First-principles data

Within MS2, a neutral Nb-on-Pb antisite in Pb2HfNbO6 [I4mm] (30-atom cell, from the pure elements) (remark: doubtful: it includes the strain energy of another functional's geometry) is found to have a defect formation energy of 0.45 eV.
AgPd5InSb [I4mm] was studied in MS-PBEl (remark: doubtful: the cell and its end members may not have kept one structure), where its energy of mixing from Ag6InSb and Pd6InSb in the I4/mmm structure equals -46.34 meV/atom.
Within PBEsol, SnGeSi6 [P-42m] is found to have a volume of 21.9 Å³/atom.
Within LDA, Pt4S3Se3Te2 [Cm] is found to have a density of states within about 0.4 eV of the Fermi level of 0.341 states/eV per atom.